In_Al substitution at the CSL Σ5 (310)[001] symmetric tilt boundary in θ CuAl2, Al substitutional site, 3.5 Å off the boundary plane, 1 solute/0.91 nm² | r2SCAN (remark: not checked against measurements) | E_seg relative to a substitutional site in bulk CuAl2 (negative if bound): -0.01 eV